With GGA-PBEsol, we obtain for TaSrNO$_2$ (Pmc2$_1$) a shear modulus (Hill average) of 97.08 GPa, a Young's modulus (Hill average) of 245.4 GPa, a Poisson's ratio (Hill average) of 0.264, a longitudinal speed of sound in a polycrystal of 6.166 km/s, a transverse speed of sound in a polycrystal of 3.492 km/s and an elastic Debye temperature of 490.1 K. Calculations on a neutral Fr vacancy in Fr2AgF6 (Fm-3m) (36-atom cell) with HSE (remark: doubtful: the average over energy may be far from the value at the Fermi level itself, and can even change the other way) yield a density of states within about 0.4 eV of the Fermi level of 0.613 states/eV per atom. With HSE, we obtain for the (110) face of Ir$_4$Ru (I4/m) (4.3-Å-thick slab) (remark: doubtful: it includes the strain energy of another functional's geometry) a surface energy of 3.7 J/m2. With r²SCAN, we obtain for W6Si3C2N (P2) a transverse speed of sound in a polycrystal of 2.798 km/s and an elastic Debye temperature of 397.3 K. With optB86b-vdW, we obtain for Al$_8$RhRu$_3$ (C2/m) a density of states within about 0.4 eV of the Fermi level of 0.337 states/eV per atom. With PET-OMat-S+D3(BJ) (machine-learned potential), we obtain for Ga2TeSe (P3m1) a lowest optical phonon at the zone centre (negative if imaginary) of 19.74 cm⁻¹. With MVS, we obtain for AgCa$_2$ (Pnma) a density of states within about 0.4 eV of the Fermi level of 0.726 states/eV per atom. Calculations on Al$_2$Zn$_3$Mg$_2$ (C2/m) with WC yield a calculated band gap of 0.0 eV. With r2SCAN+D3(BJ)-ATM, we obtain for a freestanding sheet of SnPdSe$_3$ (P2$_1$/m) (1-layer-thick film) a work function of 5.2 eV. With HSEsol+SOC, we obtain for the (110) face of AlIr$_3$V$_2$ (P4/mmm) (7.9-Å-thick slab) a density of states within about 0.2 eV of the Fermi level of 0.633 states/eV per atom. With r²SCAN, we obtain for the (10-10) face of BiIrY (P-62m) (6.6-Å-thick slab) a surface energy of 1.1 J/m2. Calculations on FeSbTe (P2$_1$/c) with HSE12 yield a calculated smallest direct gap of 1.227 eV.